First-principles data

[DFT (r2SCAN)] monoclinic VAlCs2Te4 (space group C2): average bond length from V to its 4 closest atoms = 2.648 Å, average bond length from Al to its 4 closest atoms = 2.627 Å
[hybrid DFT (HSE06)] monoclinic V2GaCrO8 (space group C2/m): average bond length from V to its 4 closest atoms = 1.708 Å